First-principles data

At the revPBE level, a (001) slab of α-Sr₂VO₄ (6.4 Å film) shows a surface energy of 0.6 J/m2.